Measurements on ZrC (Fm-3m) find a Poisson's ratio of 0.19 (298 K), a longitudinal speed of sound of 8.24 km/s (298 K) and a Debye temperature of 690 K (NaCl type, from elastic constants).
Task: estimate the HSE06 result for rock-salt zirconium(IV) carbide (Fm-3m).
Answer: isotropic Poisson ratio (VRH) 0.195, longitudinal sound velocity vl (polycrystalline) 8.514 km s⁻¹, transverse wave speed cT in a polycrystalline solid 5.242 km s⁻¹ and Debye temperature from elastic constants 734.2 K